Calculated properties

c-indium(III) oxide, defect pair of a Sn dopant on an In site and a vacant In site, In sites with 6 O ligands, mean bond length 2.18 Å, and 6 O ligands, mean bond length 2.19 Å, net spin moment 2 μB when the charge is +2 and 1 μB when it is +1
functional: DD-r2SCAN
remark: the host also self-traps holes; such barriers missed their lab check, and real ones can be far lower
Marcus barrier for hole capture in charge state +1: 0.00 eV

diamond cubic Si (space group Fd-3m), Sn on Si's site next to interstitial Ni, net spin 1 μB at charge +1 and 0 μB at charge 0
functional: HISS
remark: the pair isn't bound at some charges; such barriers missed their lab check, and real ones can be far lower
Marcus activation energy for electron capture by the defect in charge state +1: 1.82 eV
classical activation energy for hole capture at charge 0, from the CC diagram: 0.20 eV
Marcus barrier for hole capture in charge state 0: 0.19 eV